First-principles data

Pt5Fe [Cmmm, #65]; EAM (force field) (remark: without LO-TO splitting); top optical phonon: 200 cm-1
NiCuCa2Ge2 [P-4m2, #115]; PBEsol (remark: without LO-TO splitting); top optical phonon: 229 cm-1
ZnIrNb [P-62m, #189]; PBEsol (remark: without LO-TO splitting); top optical phonon: 253 cm-1
BaGeN [R-3m, #166]; PBEsol (remark: without LO-TO splitting); top optical phonon: 315 cm-1
Pb2SiGe3 [Cm, #8], external pressure of 6 GPa; PET-OMat-S (machine-learned potential) (remark: without LO-TO splitting); top optical phonon: 397 cm-1
GaLi3 [Fm-3m, #225], biaxial ε_∥ = -3.6%, (110) plane; PBEsol (remark: without LO-TO splitting); top optical phonon: 440 cm-1
Mo3Nb5 [P4/mmm, #123], external pressure of 4.5 GPa; HSE06 (remark: without LO-TO splitting); top optical phonon: 267 cm-1
InB3As2SbP [Pm, #6]; HSE06 (remark: without LO-TO splitting); top optical phonon: 757 cm-1
Ir2CaO6 [P-31m, #162]; MACE-MPA-0 (machine-learned potential) (remark: without LO-TO splitting); top optical phonon: 560 cm-1
Be3N2 [P63/mmc], +2.4% biaxial strain in the (0001) plane; r²SCAN (remark: without LO-TO splitting); top optical phonon: 1139 cm-1
Ba2CuSe3 [Immm]; r²SCAN (remark: without LO-TO splitting); top optical phonon: 224 cm-1
InRh2Ru [Fm-3m, #225]; MACE-MPA-0 (machine-learned potential) (remark: without LO-TO splitting); top optical phonon: 172 cm-1
V3CrRu4 [Im-3m]; PET-OMat-S (machine-learned potential) (remark: without LO-TO splitting); top optical phonon: 254 cm-1
PbIn2GeTe2 [Cm, #8], biaxial ε_∥ = +3%, (001) plane; rVV10 (remark: without LO-TO splitting); top optical phonon: 197 cm-1
AlCaGeH [P3m1, #156]; SevenNet-l3i5 (machine-learned potential) (remark: without LO-TO splitting); top optical phonon: 1332 cm-1
NbMoCN [P-6m2]; PBEsol (remark: without LO-TO splitting); top optical phonon: 663 cm-1
W3Ti [Immm, #71]; SevenNet-l3i5 (machine-learned potential) (remark: without LO-TO splitting); top optical phonon: 207 cm-1
YInSc2N4 [Cm, #8]; PET-OMat-S (machine-learned potential) (remark: without LO-TO splitting); top optical phonon: 579 cm-1
Mn7Pd [Fm-3m, #225]; HSE06 (remark: doubtful; without LO-TO splitting); top optical phonon: 235 cm-1
Rh4Zr4Zn3Mg [I4mm, #107], uniaxial strain ε = -2.4% along [001]; r²SCAN (remark: without LO-TO splitting); top optical phonon: 329 cm-1
AlGaScN3 [I4mm, #107], external pressure of 5 GPa; PBEsol (remark: without LO-TO splitting); top optical phonon: 728 cm-1
Ba2GeAl [R3m, #160]; PBEsol (remark: without LO-TO splitting); top optical phonon: 314 cm-1
PdKRbBr4 [Pmmm, #47], external pressure of 3 GPa; PET-MAD-S 1.6 (machine-learned potential) (remark: without LO-TO splitting); top optical phonon: 257 cm-1
ZnMg3O4 [Pmmm, #47]; PBEsol (remark: without LO-TO splitting); top optical phonon: 565 cm-1
Ga3AlNAs3 [Pm], +1% biaxial strain in the (001) plane; MACE-MPA-0+D3(BJ) (machine-learned potential) (remark: without LO-TO splitting); top optical phonon: 433 cm-1
TaGa2Al [I4/mmm]; HSE06 (remark: without LO-TO splitting); top optical phonon: 337 cm-1
Mn2CoIn [F-43m], -0.5% biaxial strain in the (111) plane; r²SCAN (remark: not the ground state; without LO-TO splitting); top optical phonon: 252 cm-1
AlGa4N2As3 [R3m, #160], at the lattice parameters of Ga4AlN2P3; r²SCAN (remark: without LO-TO splitting); top optical phonon: 744 cm-1
cupric selenite [P-1, #2]; rVV10 (remark: not the ground state; without LO-TO splitting); top optical phonon: 720 cm-1
Ge5Sn3 [R3m]; SevenNet-l3i5 (machine-learned potential) (remark: without LO-TO splitting); top optical phonon: 225 cm-1
PtHfSr2O6 [C2/m, #12], +3% biaxial (001) strain at constant perpendicular cell length; r²SCAN (remark: without LO-TO splitting); top optical phonon: 749 cm-1
AlHCl [I4/mmm, #139]; r²SCAN (remark: without LO-TO splitting); top optical phonon: 4401 cm-1